hybrid DFT (HSE06) predicts that Hf2ZrCo (space group Cmc21) has a calculated VBM–CBM gap of 0.00 eV.

r2SCAN+SOC gives intermetallic Ti2NbRu3 (space group P4/mmm, #123) a calculated VBM–CBM gap of 0.00 eV.

PBEsol+DMFT gives intermetallic Rh4Ni5 (space group I4/mmm, #139) a calculated VBM–CBM gap of 0.00 eV.

M06-SX gives Sc2PN (space group P4/mmm) a calculated VBM–CBM gap of 0.00 eV.